{"compound": "beta-Si3N4", "system": "P_i center, net charge +2, 1 unpaired e⁻, 1E20 defects/cc, free-carrier scattering omitted", "method": "PBEsol (partly with r2SCAN force constants) + T-matrix and Boltzmann transport", "remark": "the same calculation in r2SCAN missed its lab check on dopants that give free carriers; the defect's scattering is probably a little low; leaves out scattering by the defect's spin or reorientation; this method makes the pure crystal's conductivity far too high", "in-plane (⊥ c) lattice thermal conductivity at 300 K [W/(m·K)]": 63.9, "phonon thermal conductivity parallel to the c-axis at T = 300 K [W/(m·K)]": 128}
{"compound": "C", "space_group": "Fd-3m", "system": "W_C center, net charge -1, 1 unpaired e⁻, 1E20 defects/cc, free-carrier scattering omitted", "method": "HSE06 (partly with r2SCAN force constants) + T-matrix and Boltzmann transport", "remark": "the same calculation in r2SCAN missed its lab check on dopants that give free carriers; leaves out scattering by the defect's spin or reorientation; rough, as its electronic state depends on the k-points; the force constants are rough", "κph at 300 K for a 20 nm phonon-boundary scattering length [W/(m·K)]": 61.2, "κph at 300 K for a 100 nm phonon-boundary scattering length [W/(m·K)]": 157, "κph at 300 K for a 1000 nm phonon-boundary scattering length [W/(m·K)]": 277}
{"compound": "3C-SiC", "space_group": "F-43m", "system": "interstitial P, charge +1, no free-carrier scattering, 1e20 defects/cm³", "method": "r2SCAN + T-matrix and Boltzmann transport", "remark": "this method missed its lab check on dopants that give free carriers; the defect's scattering is probably a little low; may not be converged in the phonon mesh", "κL (300 K, massless defect, IFC perturbation only) [W/(m·K)]": 198}
{"compound": "wurtzite GaN", "space_group": "P63mc", "system": "Cr on Ga's site, neutral, 3 unpaired electrons, 1e20 defects/cm³", "method": "r2SCAN + T-matrix and Boltzmann transport", "remark": "this method missed its lab check; leaves out scattering by the defect's spin or reorientation", "in-plane (⊥ c) lattice thermal conductivity at 300 K [W/(m·K)]": 122, "phonon thermal conductivity parallel to the c-axis at T = 300 K [W/(m·K)]": 139}